Calculated properties

| compound | system | theory | remark | result |
|---|---|---|---|---|
| reaction TiCpCl3(g) + 21/4 SiH3Cl(g) → TiSi2(s) + CpH(g) + 7/4 SiHCl3(g) + 3/2 SiCl2(g) + 13/2 H2(g) | - | CCSD(T) with measured sublimation enthalpies and rev-vdW-DF2's formation energy of the solid | - | ΔH_r at 298 K 2.02 eV |
| NH2/NH-terminated amorphous Si3N4 (4.3 NH2/nm², 4.3 NH/nm²) | reaction N-H* + MoCl5 → N-MoCl4* + HCl at a full inhibitor layer of butanoic acid (bound by nPrCOOH + NH2* → C4H7O2* + NH3; 4.3 per nm²), less one molecule per cell,, cell footprint 1.16 nm² | optB88-vdW//r²SCAN+rVV10 | not checked against measurements; from a constrained structure, not a true saddle; its edge-sharing tetrahedra may be unusually reactive; one patch of a glass that a learned potential made; the slab has a lower form; the true top may be higher | apparent activation energy relative to the separated reactants 0.14 eV; activation energy from the adsorbed state 1.23 eV; change in transition-state energy on inhibition, inhibited minus uninhibited, most favourable site on each surface 1.16 eV |
| gas-phase reaction ReBr4 → ReBr3 + Br | - | a collision-limit estimate on PBE0-D3(BJ) | not checked against measurements; a ground state's spin is unsure | log10 of the upper limit to the high-pressure-limit rate constant (s⁻¹) at 200 °C -11.5; log10 of the upper limit to the high-pressure-limit rate constant (s⁻¹) at 300 °C -6.5; log10 of the upper limit to the high-pressure-limit rate constant (s⁻¹) at 400 °C -3.0 |
| polar orthorhombic (Pca21) HfO2 with N on 3.12% of the anion sites and compensating vacancies on 1.56% of the O sites | stress-free, Hf32O61N2 cell, single domain, axis 1 the long one and 3 along the polarization as counted from fluorite | r²SCAN+rVV10 | - | e33 (clamped-ion) 0.59 C/m2; e33 − e33^(0), with e33^(0) the clamped-ion term -1.69 C/m2; frozen-ion elastic constant C33 456 GPa |
| the aqueous cleavage of the Hf-N bond of Hf(NH2)3-NHHf(NH2)3 (a cluster model of a nitrogen-rich nitride of Hf) by HCl | 3 further explicit waters, etchant at 1 mol/L, its parts already together, a path on which the metal first binds the new group | ωB97M-V/SMD//B3LYP-D4 | this method missed its lab check; rough, as its top isn't a saddle; the metal has fewer neighbors than in many solids, so may react far more easily than its film; the metal may hold too few waters; ωB97M-V's barriers on metals are below measured ones; forms with a further bridge, which can be much lower, were left out | gas-phase electronic contribution to ΔG‡ at 25 °C 139.8 kJ/mol; implicit-solvent correction to the activation free energy at 25 °C -70.9 kJ/mol; ΔZPVE term in ΔG‡ (25 °C) -7.6 kJ/mol; thermal enthalpy term in the activation free energy at 25 °C 1.0 kJ/mol; −TΔS‡ at 25 °C -3.2 kJ/mol |
| (210) twin boundary of monoclinic ZrO2 | - | DFT (PBEsol) | not checked against measurements | grain boundary energy 1.603 J/m2 |
| hexagonal GaN | titanium interstitial, charge +1, spin 3/2, about C3v symmetry, nucleus: Ti with 6 N at 2.18 to 2.38 Å and 6 Ga at 2.34 to 2.56 Å, part of the defect and with the most spin | HSE06 hybrid DFT | transition-metal guests' couplings missed their lab check; the ground state is unsure; much of the isotropic part may be the PAW potential's error; the orbital term is left out, and may be large | isotropic HFCC of titanium-47 25.0 MHz |
| gaseous PH2(NCO) | name: (isocyanato)phosphine | ωB97X-D3(BJ) | - | net atomic charge of phosphorus in the Hirshfeld scheme 0.18 e; q_Hirshfeld per H atom 0.00 e; Hirshfeld charge on the isocyanato ligand -0.18 e |